First-principles data

With r2SCAN+rVV10, we obtain for Cs₂Hg₃Te₄ [Pbcn] a density of 6.76 g/cm³, an energy above competing phases of -23 meV/atom and a cohesive energy of 2.17 eV/atom.

Calculations on BaRh₃Pb₂ [P6mm] with r2SCAN yield a density of 10.68 g/cm³, an energy above competing phases of 29 meV/atom, a cohesive energy of 4.31 eV/atom and a states at Fermi level of 0.44 per eV per atom.

Calculations on ThO₂ [P4/nmm] with PBE yield a density of 10.36 g/cm³, an energy above competing phases of 231 meV/atom and a cohesive energy of 7.83 eV/atom. Experiment gives ThO2 (Fm-3m) a density of 10.01 g/cm³ (bulk density of ceramic product) and a cohesive energy of 8.022 eV per atom (heats of formation).

Calculations on Ca₂AlNbO₆ [P2₁/c] with r2SCAN yield a density of 4.44 g/cm³, an energy above competing phases of -26 meV/atom and a cohesive energy of 6.41 eV/atom.

With PBE, we obtain for Sc₂H [P3̄m1] a density of 3.09 g/cm³, an energy above competing phases of 68 meV/atom, a cohesive energy of 3.77 eV/atom and a states at Fermi level of 0.97 per eV per atom.

With r2SCAN+U, we obtain for LiMnTiO₄ [C2/m] a density of 3.84 g/cm³ and an energy above competing phases of 60 meV/atom.

Calculations on Cs2Li2TiO4 [P-1] with r2SCAN yield a density of 4.24 g/cm³, an energy above competing phases of -14 meV/atom and a cohesive energy of 4.71 eV/atom.

With r2SCAN, we obtain for Y₁₂Ni₂Al₅ [Immm] (spin-restricted) a density of 4.34 g/cm³, a cohesive energy of 4.30 eV/atom and a states at Fermi level of 1.102 per eV per atom.

With PBE, we obtain for Fe₆Co₇ [R3̄m] a density of 8.16 g/cm³, an energy above competing phases of 117 meV/atom, a cohesive energy of 4.91 eV/atom and a states at Fermi level of 1.00 per eV per atom.

With r2SCAN, we obtain for ScCoAl5 [I4/mmm] a density of 3.53 g/cm³, an energy above competing phases of 68 meV/atom, a cohesive energy of 4.22 eV/atom and a states at Fermi level of 0.46 per eV per atom.

Calculations on Na₃Al₂Sn₂Bi [Cmcm] with r2SCAN+rVV10 yield a density of 4.48 g/cm³, an energy above competing phases of 17 meV/atom, a cohesive energy of 2.79 eV/atom and a states at Fermi level of 0.072 per eV per atom.

Calculations on CrGeO₄ [Pmn2₁] with r2SCAN+U yield a density of 5.55 g/cm³, an energy above competing phases of 14 meV/atom and a states at Fermi level of 0.09 per eV per atom.

Calculations on LuSc₃Mn₄Si₄ [Pm] with r2SCAN yield a density of 5.26 g/cm³, an energy above competing phases of 2 meV/atom, a cohesive energy of 4.67 eV/atom and a states at Fermi level of 0.61 per eV per atom.

Calculations on CsFeO₂ [Pnma] with PBE yield a density of 4.84 g/cm³ and a cohesive energy of 4.47 eV/atom.

Calculations on Ta₃W₅Ni₄ [P4/mmm] with r2SCAN yield a density of 16.09 g/cm³, an energy above competing phases of 31 meV/atom, a cohesive energy of 7.03 eV/atom and a states at Fermi level of 0.44 per eV per atom.

With PBE, we obtain for TaO [Pm3̄m] (spin-restricted) a density of 12.93 g/cm³, a cohesive energy of 7.59 eV/atom and a states at Fermi level of 0.31 per eV per atom.

With r2SCAN+rVV10, we obtain for HgAs₂O₆ [P3̄1m] a density of 7.25 g/cm³, an energy above competing phases of -71 meV/atom and a cohesive energy of 3.87 eV/atom.

With r2SCAN, we obtain for CaCoC2H [Amm2] a density of 4.09 g/cm³, a cohesive energy of 5.03 eV/atom and a states at Fermi level of 0.172 per eV per atom.

Calculations on K₄GaCr₂F₁₂ [I4₁md] with r2SCAN+U yield a density of 3.39 g/cm³.

With r2SCAN+U, we obtain for RaVO3 [P63/mmc] a density of 7.42 g/cm³ and an energy above competing phases of 111 meV/atom.

Calculations on (S₂Cl₂)(POCl₃) [P1] with PBE+D3 yield a density of 1.89 g/cm³.

With r2SCAN, we obtain for Heusler LuPd₂In a density of 11.29 g/cm³, an energy above competing phases of -50 meV/atom, a cohesive energy of 4.62 eV/atom and a states at Fermi level of 0.43 per eV per atom.

Calculations on KNaSe [Pnma] with r2SCAN+rVV10 yield a density of 2.85 g/cm³, an energy above competing phases of -44 meV/atom and a cohesive energy of 2.90 eV/atom.

With r2SCAN, we obtain for AcMn2GeN [Cmcm] a density of 7.91 g/cm³ and a cohesive energy of 4.56 eV/atom.